Simulation summary

crystal; space group; theory; bulk modulus B [GPa]
MgSbSe2Br; C2/m; PET-OMat-S (machine-learned potential); 21
RhIn2; P4/mmm; PET-OMat-S (machine-learned potential); 85
Ga2BP3; P3m1; PBEsol; 100
WNbAs2P2; Cm; PET-OMAD-S (machine-learned potential); 151